DFT results

Meep, on r2SCAN with the gap of HSE06 gives tetragonal Sc3HfRh4SbTe3 (space group P-42m, #111) (gap: HSE06, wavelength: 375, period: 100, width: 30, height: 150) a wire-grid polarizer extinction ratio at 375 nm of 42.7 dB and a wire-grid transmission for the passed polarisation at 375 nm of 62 %.